## hexagonal MoTe$_2$(0001) on orthorhombic Al$_2$TiO$_5$(010)
r2SCAN+rVV10 results
work of separation: 0.366 J/m²
shortest distance across: 3.09 Å
interface dipole: -0.234 eV

## tetragonal ZnAl$_2$Te$_4$(100) grown on monoclinic Ga$_2$O$_3$(100)
r2SCAN+rVV10 with HSE06 band edges results
valence offset (film less substrate): 1.71 eV
conduction offset (film less substrate): -0.267 eV

## AlGaN (25% Al)–AlN heterointerface on a (10$\bar{1}$0) Al$_{0.625}$Ga$_{0.375}$N substrate
HSE06 + SOC results
electron barrier from the first layer into the second: 0.943 eV
calculated first layer's gap: 3.89 eV
calculated second layer's gap: 5.53 eV

## InAs0.3125P0.6875/InAs on InP(001)
HSE06 + SOC results
electron barrier from the first layer into the second: -0.326 eV
hole barrier from the first layer into the second: -0.375 eV
calculated first layer's gap: 1.02 eV
calculated second layer's gap: 0.319 eV

## Fm-3m AgBr(100) on Pm-3m UO3(100)
r2SCAN+rVV10 with HSE06 band edges results
valence offset (film less substrate): 1.06 eV
conduction offset (film less substrate): 0.670 eV

## cubic Ag(100) on cubic LaS(100)
r2SCAN+rVV10 results
work of separation: 1.32 J/m²
shortest distance across: 3.40 Å
contact potential: 2.30 eV

## orthorhombic MoO$_3$(100) grown on cubic KCl(110)
r2SCAN+rVV10 with HSE06 band edges results
valence offset (film less substrate): -1.80 eV
conduction offset (film less substrate): -5.19 eV

## Dy/BeTe(110) metal-semiconductor junction
r2SCAN with HSE06 band edges results
remark: this method failed a lab check: a barrier's change between two contacts on one III–V crystal; this method failed a lab check: a barrier's change between two nitrides or other such compounds on Si or Ge; 4f levels left out
electron barrier: 0.365 eV
hole barrier: 2.04 eV

## trigonal Er$_2$O$_2$Se(0001) on tetragonal CaWO$_4$(112)
r2SCAN+rVV10 results
work of separation: 1.63 J/m²
shortest distance across: 2.01 Å
interface dipole: -1.06 eV

## cubic Th(100) on cubic MgO(100)
r2SCAN+rVV10 results
shortest distance across: 2.77 Å
interface dipole: 1.80 eV

## P-3m1 Nd2O3(01-11) on P-3m1 Pr2O3(01-11)
r2SCAN+rVV10 with HSE06 band edges results
remark: 4f levels left out
valence offset (film less substrate): 0.185 eV
conduction offset (film less substrate): 0.262 eV

## tetragonal IrO$_2$(101) on orthorhombic Bi$_2$TeO$_6$(110)
r2SCAN+rVV10 results
shortest distance across: 1.98 Å
interface dipole: 0.829 eV